First-principles data

We ran DFT-r2SCAN on the thallium silver rhodium fluoride TlAgRhF6 in No. 149 and found that its formation energy from the elements is -1.71 eV/atom.
We ran r2SCAN+rVV10 on the cadmium zinc selenide CdZn2Se3 in No. 9 and found that its Cd root mean square displacement (1D RMSD) at 0 K is 0.046 Å, its Zn root mean square displacement (1D RMSD) at 0 K is 0.049 Å and its Se root mean square displacement (1D RMSD) at 0 K is 0.043 Å.
We ran r2SCAN with HSE06 band edges on a W_Nb center in columbite-type MgNb2O6 (remark: further charges may be stable) and found that its zero-phonon line (ZPL) for hole capture at q = 0 is 4.14 eV, its reorganization energy for hole capture by the q = 0 defect is 0.97 eV, its average phonon energy for hole capture in charge state 0 is 82 meV, its lower-bound Huang-Rhys factor for capture of a hole by the defect with charge 0 is 11.9, its classical energy barrier for hole capture by multiphonon emission at charge 0 is 2.58 eV and its peak photon energy emitted if hole capture by the 0 charge state is radiative is 3.17 eV.
When the 193Ir Mössbauer spectrum of actinium iridium sulfide Ac4Ir2S in No. 166 is calculated with r2SCAN+rVV10, the electric quadrupole splitting at the iridium nucleus is -0.40 mm/s, the electric field gradient V_zz at Ir is -2.61 ×10²¹ V/m² and the Ir quadrupolar asymmetry parameter η_Q is 0.00.
We ran DFT-r2SCAN on amorphous Ga0.09Se0.91 and found that its low-frequency dielectric constant is 9.471.
We ran r2SCAN + SOC on the cesium lithium vanadium fluoride Cs2LiVF6 in No. 12 and found that its orbital moment per V atom for M ∥ [−0.01 0 1] is -0.040 μB.
We ran r2SCAN+rVV10 on the barium gold nitride Ba8AuN2 in No. 15 and found that its ρλ product along the least favorable axis is 258 ×10⁻¹⁶ Ω m².
When a F_Se center in Cu2CdSiSe2S2 in No. 5 is calculated with DFT-HSE06, the (+/0) CTL above the VBM is 1.75 eV, the (+/0) CTL below the CBM is 0.11 eV, the (0/-) CTL above the VBM is 1.77 eV and the (0/-) CTL below the CBM is 0.09 eV.
When the indium iridium oxide InIr2O6 in No. 11 is calculated with DFT-r2SCAN, the unsigned quadrupole coupling constant (QCC) of Ir is 502 MHz and the max. NQR freq. (Ir) is 259 MHz.
When AlSnP14 in Pnma is calculated with DFT-r2SCAN, the convex hull distance ΔE_hull is 68 meV/atom.
We ran DFT-r2SCAN on the La-Mg-Ir-Pd compound La3Mg3Ir2Pd in No. 189 and found that its electric field gradient V_zz at Ir is 17.1 ×10²¹ V/m², its Ir quadrupolar asymmetry parameter η_Q is 0.00, its unsigned quadrupole coupling constant (QCC) of Ir is 337 MHz and its max. NQR freq. (Ir) is 169 MHz.
When the strontium molybdenum oxide SrMoO3 in No. 12 is calculated with r2SCAN+U shifted to the HSE06 gap, the optical constant n at 589 nm is 1.96.
When Fr2RbMnO4 in Imm2 is calculated with r2SCAN + SOC, the orbital moment per Mn atom for M ∥ [1 0 −0.09] is -0.022 μB.
When Sb2SeS2 in C2/m is calculated with HSE06 + SOC, the equilibrium electron-hole pair density of the undoped crystal at 600 K is 1.4e+14 cm⁻³.
We ran DFT-r2SCAN on the yttrium nickel rhodium phosphide Y2Ni3RhP4 in No. 115 and found that its elastic tensor component C66 is 32.4 GPa.
When hole carriers in magnesium nickel oxide MgNiO3 in No. 148 is calculated with HSE06 + SOC (remark: The holes are so heavy that they may hop rather than move in bands, which the calculation assumes), the highest power factor normalised by the relaxation time at room temperature is 30 ×10¹⁰ W/(m K² s), the highest power factor normalised by the relaxation time at 600 K is 35 ×10¹⁰ W/(m K² s) and the highest power factor normalised by the relaxation time at 900 K is 34 ×10¹⁰ W/(m K² s).
When the Gd-Ir-Cu compound GdIrCu in No. 74 is calculated with DFT-r2SCAN, the electric field gradient V_zz at Gd is -0.82 ×10²¹ V/m², the unsigned quadrupole coupling constant (QCC) of Gd is 25.1 MHz, the max. NQR freq. (Gd) is 12.7 MHz, the electric field gradient V_zz at Ir is -31.4 ×10²¹ V/m² and the Ir quadrupolar asymmetry parameter η_Q is 0.55.
When a Ru_i center in m-ZrO2 is calculated with r2SCAN with HSE06 band edges (remark: further charges may be stable), the (+/0) CTL above the VBM is 3.62 eV and the (+/0) CTL below the CBM is 1.59 eV.
We ran DFT-r2SCAN on the 197Au Mössbauer spectrum of Ca-Au-Ga compound Ca2AuGa3 in No. 8 and found that its electric quadrupole splitting at the gold nucleus is 2.23 mm/s, its electric field gradient V_zz at Au is 21.0 ×10²¹ V/m² and its Au quadrupolar asymmetry parameter η_Q is 0.13.
We ran DFT-r2SCAN on α-TiAu and found that its unsigned quadrupole coupling constant (QCC) of Au is 263 MHz and its max. NQR freq. (Au) is 131 MHz.
We ran DFT-r2SCAN on the 193Ir Mössbauer spectrum of barium cadmium iridium oxide Ba3CdIrO6 in No. 167 and found that its electric quadrupole splitting at the iridium nucleus is -4.24 mm/s, its electric field gradient V_zz at Ir is -27.2 ×10²¹ V/m² and its Ir quadrupolar asymmetry parameter η_Q is 0.23.
We ran r2SCAN + SOC on CsSnPS4 in Pnma and found that its thermoelectric power of the undoped crystal parallel to the a axis at 900 K is -1144 uV/K, its intrinsic b-axis thermopower at 900 K is 202 uV/K and its intrinsic Seebeck coefficient along the c axis at 900 K is -123 uV/K.
We ran DFT-r2SCAN on the mercury zinc sulfide Hg2ZnS3 in No. 36 and found that its Hg root mean square displacement (1D RMSD) at 298 K is 0.168 Å, its Zn root mean square displacement (1D RMSD) at 298 K is 0.120 Å and its S root mean square displacement (1D RMSD) at 298 K is 0.118 Å.
We ran DFT-r2SCAN on the Ni-Pt compound Ni7Pt5 in No. 12 and found that its average volume of nickel atoms by Bader partitioning is 10.4 Å3 and its average volume of platinum atoms by Bader partitioning is 16.2 Å3.